DFT results

When the (11-20) surface plane of trigonal PbSnSSe [P3m1, #156] (6.2 Å film) is calculated with DFT-PBEsol, the avg. NN distance r_NN is 2.621 Å, the z_max − z_min of the slab's atomic positions is 3.937 Å and the shortest interatomic distance is 2.533 Å.